[r2SCAN+rVV10] N-terminated Ta2N (−12−11) (ε-Fe2N structure) covered by Ba (110): work of separation = 1.59 J/m², work of adhesion (at most twice the metal's surface energy) = 0.798 J/m², contact angle = 0 degrees, spacing = 1.79 Å
[r2SCAN+rVV10] LuOI in bilayer form: work of separation = 0.268 J/m², shear stiffness = 14.2 GPa/nm, gap between the layers' outermost nuclei = 3.29 Å
[r2SCAN+rVV10] P4/nmm SnO(001) on Cmcm NaAlF4(010): work of separation = 0.183 J/m², shortest distance across = 3.44 Å, interface dipole = 0.0704 eV
[r2SCAN+rVV10] ZnCl2 (010) (Pna2_1) on a TiO2 (110) (P4_2/mnm) substrate: work of separation = 0.699 J/m², shortest distance across = 1.96 Å, interface dipole = 0.949 eV